Computed values

| Formula | Symmetry | System | Method | Result |
|---|---|---|---|---|
| BiYO₂I₂ | P4mm, no. 99 | +3% (001) biaxial strain | rVV10 | calculated minimum direct band gap 1.698 eV |
| Ba3Hf2S7 | I4/mmm | - | optB88-vdW | formation enthalpy -2.2 eV per atom |
| InAgCu₃ | Cm, no. 8 | pressure: 10 GPa | GGA-PBEsol | electronic DOS in a window of about ±0.2 eV centered on the Fermi energy 0.268 states/eV per atom |
| Zn2NF | I41/amd | - | MS0 | cell volume per atom 11 Å3/atom |
| ordered Al₁.₅Ga₀.₅Se₃ | Cm, no. 8 | - | LDA | effective mass of electrons 0.35 mₑ |
| Co₂TiZrSi₂ | Imma, no. 74 | - | HSE | formation enthalpy -0.7 eV per atom |
| ordered Ba₀.₈Ca₀.₂Te | R3̄m, no. 166 | in the unit cell of Ba₄SrTe₅ | sX-LDA | calculated energy gap 1.9 eV |
| In₂Y₂S | R3̄m, no. 166 | - | GGA-PBEsol | formation enthalpy -1.0 eV per atom |